Simulation summary

Fe<sub>2</sub>PtB<sub>2</sub> (space group #127) | r2SCAN meta-GGA (remark: doubtful; without LO-TO splitting) | highest zone-center phonon 688 cm-1
TaRuGe (space group #187) | PET-OMAD-S (machine-learned potential) (remark: without LO-TO splitting) | highest zone-center phonon 270 cm-1